Simulation summary

Crystal  Space group  Case  Functional  Remark  Result
NiAl  Pm-3m  freestanding (110) thin film (t = 1.82 nm), d = 9 ML, current parallel to [001], T = 300 K  PBEsol on rescaled r2SCAN geometries  not checked against measurements  width-normalised ballistic conductance for a chemical potential shift of -0.2 eV 23.6 G₀/nm; width-normalised ballistic conductance for a chemical potential shift of -0.1 eV 23.3 G₀/nm; width-normalised ballistic conductance for a chemical potential shift of +0.1 eV 22.3 G₀/nm; width-normalised ballistic conductance for a chemical potential shift of +0.2 eV 21.7 G₀/nm
NbAs  I4_1md  freestanding (112) thin film (t = 1.13 nm), 10 atomic layers thick, inequivalent surfaces, Nb termination on top, current in the [11-1] direction at 300 K  DFT-r2SCAN  not checked against measurements; magnetic here, unlike the bulk, perhaps spuriously; functionals differ widely on its moments; very sensitive to the Fermi level  width-normalised ballistic conductance for a chemical potential shift of -0.2 eV 2.00 G₀/nm; width-normalised ballistic conductance for a chemical potential shift of -0.1 eV 1.18 G₀/nm; width-normalised ballistic conductance for a chemical potential shift of +0.1 eV 2.02 G₀/nm; width-normalised ballistic conductance for a chemical potential shift of +0.2 eV 2.91 G₀/nm
Pt  Fm-3m  freestanding (111) thin film (t = 0.45 nm), d = 2 ML, current parallel to [10-1], T = 300 K  PBEsol + non-self-consistent spin-orbit coupling  not checked against measurements  width-normalised ballistic conductance for a chemical potential shift of -0.2 eV 9.92 G₀/nm; width-normalised ballistic conductance for a chemical potential shift of -0.1 eV 10.0 G₀/nm; width-normalised ballistic conductance for a chemical potential shift of +0.1 eV 9.74 G₀/nm; width-normalised ballistic conductance for a chemical potential shift of +0.2 eV 8.72 G₀/nm
TiN  Fm-3m  freestanding (111) thin film (t = 3.06 nm), 25-atomic-layer slab, Ti termination on both surfaces, 300 K, current ∥ [1-21]  RPBE on rescaled r2SCAN geometries  not checked against measurements  width-normalised ballistic conductance for a chemical potential shift of -0.2 eV 25.2 G₀/nm; width-normalised ballistic conductance for a chemical potential shift of -0.1 eV 26.7 G₀/nm; width-normalised ballistic conductance for a chemical potential shift of +0.1 eV 29.4 G₀/nm; width-normalised ballistic conductance for a chemical potential shift of +0.2 eV 30.3 G₀/nm
RhSi  P213  free-standing 1.08 nm thick (111) film, 16 atomic layers, unlike faces with the top one Rh-terminated and cut 0.81 Å above the next Si layer, 300 K, current along [10-1]  PBEsol on rescaled r2SCAN geometries  not checked against measurements  G_ball/W 2.90 G₀/nm; Sharvin conductance per unit cross section G_Sh/A 0.208 ×10¹⁵ S/m²; ballistic conductance per area normalized to the bulk value 2.07; CRTA conductivity divided by the bulk value at identical τ 0.966
Os  P6_3/mmc  freestanding (0001) thin film (t = 0.22 nm), 1-atomic-layer slab, [11-20] transport direction, 300 K  RPBE on rescaled r2SCAN geometries  not checked against measurements; the relaxation wasn't fully converged; functionals differ widely on its moments  G_ball/W 10.6 G₀/nm; Sharvin conductance per unit cross section G_Sh/A 3.79 ×10¹⁵ S/m²; ballistic conductance per area normalized to the bulk value 3.24; CRTA conductivity divided by the bulk value at identical τ 3.62; majority-spin fraction of the ballistic conductance 46 %
MoSi2  I4/mmm  freestanding (110) thin film (t = 1.13 nm), thickness: 5 atomic layers, top-side adsorbate: ordered O at 5.6 atoms/nm², temperature: 300 K, transport direction: [1-10]  DFT-r2SCAN  not checked against measurements  G_ball/W 3.84 G₀/nm; Sharvin conductance per unit cross section G_Sh/A 0.263 ×10¹⁵ S/m²; ballistic conductance per area normalized to the bulk value 2.33; CRTA conductivity divided by the bulk value at identical τ 1.38; fraction of the adsorbate-free film's ballistic conductance along the same lattice direction 0.687
CoAl  Pm-3m  freestanding (110) thin film (t = 1.2 nm), thickness: 6 atomic layers, top-side adsorbate: ordered O at 8.9 atoms/nm², temperature: 300 K, transport direction: [1-10]  DFT-PBEsol  not checked against measurements  width-normalised ballistic conductance for a chemical potential shift of -0.2 eV 5.71 G₀/nm; width-normalised ballistic conductance for a chemical potential shift of -0.1 eV 5.08 G₀/nm; width-normalised ballistic conductance for a chemical potential shift of +0.1 eV 4.67 G₀/nm; width-normalised ballistic conductance for a chemical potential shift of +0.2 eV 5.21 G₀/nm
Ru  P6_3/mmc  freestanding (0001) thin film (t = 2.99 nm), thickness: 14 atomic layers, top-side adsorbate: ordered O at 7.9 atoms/nm², temperature: 300 K, transport direction: [1-100]  RPBE on rescaled r2SCAN geometries  not checked against measurements; a slightly lower magnetic state may exist  G_ball/W 51.1 G₀/nm; Sharvin conductance per unit cross section G_Sh/A 1.31 ×10¹⁵ S/m²; ballistic conductance per area normalized to the bulk value 0.950; CRTA conductivity divided by the bulk value at identical τ 0.739; fraction of the adsorbate-free film's ballistic conductance along the same lattice direction 0.907
Al3Sc  Pm-3m  freestanding (100) thin film (t = 1.02 nm), 5 atomic layers, Al-terminated on both sides, ordered O adlayer of 6 atoms/nm² on the top surface, T = 300 K, transport along [010]  PBEsol on rescaled r2SCAN geometries  not checked against measurements  width-normalised ballistic conductance for a chemical potential shift of -0.2 eV 4.37 G₀/nm; width-normalised ballistic conductance for a chemical potential shift of -0.1 eV 4.71 G₀/nm; width-normalised ballistic conductance for a chemical potential shift of +0.1 eV 5.90 G₀/nm; width-normalised ballistic conductance for a chemical potential shift of +0.2 eV 5.75 G₀/nm
Mo  Im-3m  freestanding (100) thin film (t = 0.63 nm), thickness: 4 atomic layers, top-side adsorbate: ordered Cl at 10.1 atoms/nm², temperature: 300 K, transport direction: [011]  RPBE on rescaled r2SCAN geometries  not checked against measurements; the adsorbed atoms are so close that they probably repel and overlap  G_ball/W 5.39 G₀/nm; Sharvin conductance per unit cross section G_Sh/A 0.658 ×10¹⁵ S/m²; ballistic conductance per area normalized to the bulk value 0.563; CRTA conductivity divided by the bulk value at identical τ 0.337
Ir  Fm-3m  free-standing 0.77 nm thick (100) film, 4 atomic layers, with 6.7 O atoms/nm² adsorbed in an ordered layer on the top face, 300 K, current along [011]  PBEsol + non-self-consistent spin-orbit coupling on rescaled r2SCAN geometries  not checked against measurements  G_ball/W 11.9 G₀/nm; Sharvin conductance per unit cross section G_Sh/A 1.20 ×10¹⁵ S/m²; ballistic conductance per area normalized to the bulk value 0.618; CRTA conductivity divided by the bulk value at identical τ 0.325; fraction of the adsorbate-free film's ballistic conductance along the same lattice direction 0.642